Computed values

| formula | theory | remark | forward activation energy from the local minimum immediately preceding the transition state [eV] | reverse Ea from the product-side minimum next to the TS [eV] |
|---|---|---|---|---|
| reaction AlCl* + H* → Al* + HCl* on θ-CuAl2(101) | non-spin-polarized r2SCAN+rVV10//rev-vdW-DF2 | the same calculation in rev-vdW-DF2 missed its lab check; these minima needn't be the lowest | 1.463 | 0.241 |